First-principles data

(0001) surface of fluorinated α-Al2O3, 10.2 F atoms/nm², reaction Al(C2H5)2* + F* → Al vacancy + AlF(C2H5)2(g) at a top Al atom (originally bonded to 3 F and 3 O), with surface reconstruction, 1.37 nm² surface cell | r2SCAN+rVV10 (remark: not checked against measurements; a state may be metastable; the starting site has a lower form; the surface has many rebuilt forms, and lower ones may exist) | ΔE_des of the etch product 3.74 eV